Computed values

ordered MgGe0.5Sn1.5O3 (Cm, no. 8); AM05+U; calculated energy gap: 1.31 eV
iridium monoboride (IrB) (P-6m2, no. 187); PBEsol+SOC; calculated energy gap: 0.00 eV
PI5 (P4/nmm); HSEsol; calculated energy gap: 0.00 eV
ordered Li2Sn0.5Si0.5S3 (P1, no. 1), uniaxial [100] strain of +3%; r2SCANh; calculated energy gap: 3.51 eV
europium dicarbide (EuC2) (C2/c, no. 15); HSE (remark: doubtful); calculated energy gap: 0.26 eV
MgO4SnZn2 (P2/m, no. 10); MS-B86bl; calculated energy gap: 0.36 eV
SSe7Sn3Ti (P3m1, no. 156), at a pressure of 2 GPa; rVV10; calculated energy gap: 0.00 eV
AuGa6La (P4/mmm, no. 123), (001) biaxial strain, ε = +3%; optB88-vdW; calculated energy gap: 0.00 eV
CN2Sn (R-3m, no. 166), at the lattice parameters of ZnCN2; optB86b-vdW; calculated energy gap: 0.00 eV
Nb7Ru (Im-3m, no. 229); GGA-PBEsol; calculated energy gap: 0.00 eV
Ag2Cu9Ni3Pt (Cm, no. 8); HSE; calculated energy gap: 0.00 eV
Na5AuAs2 (R-3m); B1WC; calculated energy gap: 1.09 eV